compound & case & theory & remark & energy relative to AbA Bc stacking [meV per unit cell] & interlayer spacing between the facing atomic planes [Å] \\
\hline
bilayer of BP on MoSSe in AbA Ca stacking (sites lettered from the bottom, anions upper case, MoSSe as Se-Mo-S from the bottom) & sites lettered from the bottom, anions in capitals, strained to a common lattice & optB86b-vdW & not checked against measurements; sensitive to the choice of valence shells & 38.18 & 3.504 \\